Calculated properties

crystal, symmetry, functional, remark, ballistic conductance per area (across the (001) plane) [×10¹⁵ S/m²], ballistic conductance per area (across the (100) plane) [×10¹⁵ S/m²], ballistic conductance per area (across the (010) plane) [×10¹⁵ S/m²], ballistic conductance per area (across the (110) plane) [×10¹⁵ S/m²], ballistic conductance per area (across the (101) plane) [×10¹⁵ S/m²], ballistic conductance per area (across the (011) plane) [×10¹⁵ S/m²]
orthorhombic IrTa, Pmma, HSE, not checked against measurements; the lattice has imaginary phonons at 295 K in one or more functionals, 0.709, 0.611, 0.955, 0.953, 0.709, 0.957